low quartz (silicon(IV) oxide), point defect B_Si, charge 0, spin 1/2, about C1 symmetry, nucleus: Si with 4 O at 1.60 to 1.66 Å, 1.66 Å from the atom with the most spin by r2SCAN on HSE06 geometries => net spin within the atom's Voronoi cell -0.006 electrons
gaseous SiMe3Br⁺, doublet, cation of: bromotrimethylsilane by ωB97X-D3(BJ) => Hirshfeld atomic charge of Si 0.47 e, lowest sum of Hirshfeld atomic charges over one CH3 ligand 0.07 e, most positive methyl ligand charge (Hirshfeld) 0.30 e, Hirshfeld atomic charge of Br 0.10 e, Hirshfeld spin density on Si 0.13, minimum Hirshfeld spin population on a single methyl ligand 0.04
diamond-cubic Ge in Fd-3m, W on Ge's site, neutral, 2 unpaired electrons, 1e20 defects/cm³ by r2SCAN + T-matrix and Boltzmann transport (remark: this method missed its lab check; leaves out scattering by the defect's spin or reorientation) => κ_lat at room temperature with the defects modeled as pure mass disorder 41.2 W/m·K, LTC at room temperature with the defect modelled solely by changes in interatomic force constants 43.9 W/m·K
3.12 cat.% La + 3.12 cat.% Sc co-doped tetragonal Hf0.5Zr0.5O2 (P42/nmc) with compensating O vacancies on 1.56% of O sites, stress-free, one quasi-random Hf15Zr15LaScO63 cell by r2SCAN+rVV10 (remark: not checked against measurements; the tetragonal cell is distorted, and is tetragonal only on average) => arithmetic mean of the Voigt and Reuss bulk moduli 184 GPa, arithmetic mean of the Voigt and Reuss shear moduli 70 GPa
wurtzite GaN in P63mc, Zn on Ga's site next to interstitial H, charge 0, C3v symmetry by HSE06 at r2SCAN's lattice => hydrogen–nitrogen bond distance in the defect center 1.007 Å
amorphous indium gallium zinc oxide with an atomic ratio of In:Ga:Zn = 1:1:4, O atom (bonded to 2 In and 1 Zn; 2.78 Å from the defect) at an O vacancy holding one H (charge +1; as H on metal; the missing O was bonded to 1 In, 1 Ga and 2 Zn; nearest metals Ga at 1.9 Å, Zn at 2.0 Å, In at 2.5 Å, Zn at 2.6 Å and Zn at 3.3 Å) by DFT (r2SCAN) (remark: such values missed their lab check; a learned potential made the glass) => ¹⁷O quadrupolar coupling constant C_Q 5.20 MHz, quadrupolar asymmetry 0.57
unsupported 6-cation-layer slab model of the rutile (P42/mnm) TiO2 (100) surface, 2×2 cell, with 3 HF taken up on each face per 54 Å² cell by r2SCAN on r2SCAN+rVV10 geometries (remark: not checked against measurements) => specific surface energy (mean of both faces, relative to the crystal and free HF at 0 K) -0.32 J/m^2, energy of adsorption on the initially bare film, per HF (negative when energetically favoured) -1.399 eV
clean ruthenium (0001) surface, full inhibitor layer of trimethoxy(propyl)silane (bound by Si(nPr)(OMe)3 → SiC6H15O3* + ½ H2), 1.57 nm² cell, 1.9 molecules per nm² by r2SCAN+rVV10 => mean C–Ru bond distance between adsorbate and surface 2.18 Å, mean O–Ru bond distance between adsorbate and surface 2.29 Å, average Bader partial charge of the largest surface-bound fragment of a molecule -0.44 e, Δμ per cell vs. the uninhibited surface (positive for positive end outward) 2.01 e Å
gas-phase reaction YCp3(PMe3) → YCp3 + PMe3 by PBE0-D3(BJ) => Y-P internuclear distance to the outgoing ligand in the undissociated reactant 2.888 Å, overall Wiberg-Mayer bond order between the leaving ligand and the rest of the complex 0.47, reciprocal of the compliance constant of the bond that breaks 66 N/m, atoms-in-molecules (AIM) charge on the leaving ligand in the reactant 0.07 e, electronic dissociation energy to frozen fragments 114 kJ/mol
reaction CH3CH2CH* → CH3CH2C* + H* on Si-terminated ZrSi2(021) (axes c < a < b) by harmonic transition-state theory on rev-vdW-DF2 (remark: this method missed its lab check on barriers) => log10 of the forward rate constant in s⁻¹ at 200 °C 6.5, log10 of the forward rate constant in s⁻¹ at 300 °C 7.6, log10 of the forward rate constant in s⁻¹ at 400 °C 8.4, log10 of the backward rate constant in site⁻¹ s⁻¹ at 300 °C and unit coverages 4.2
amorphous oxide of In and Zn in the atomic ratio 5:1, In atom (bonded to 6 O at 2.13 to 2.24 Å), defect-free, quenched sample 1 by LAK on r2SCAN geometries (remark: such values missed their lab check, which had only other elements; a learned potential made the glass) => quadrupole coupling constant C_Q of ¹¹⁵In -161 MHz
amorphous indium gallium zinc oxide with an atomic ratio of In:Ga:Zn = 10:1:1, In atom (bonded to 5 O; 2.86 Å from the defect) at interstitial H (charge -1; as a hydroxyl; nearest metals Zn at 2.3 Å, Ga at 2.4 Å, In at 2.6 Å, In at 2.6 Å and In at 2.9 Å) by LAK on r2SCAN geometries (remark: such values missed their lab check, which had only other elements; a learned potential made the glass; it may ionize in a larger cell; metals trap two of the electrons, and in HSE06 such forms are almost never as stable as charge +1; includes a lasting rearrangement of the glass) => quadrupole coupling constant C_Q of ¹¹⁵In 202 MHz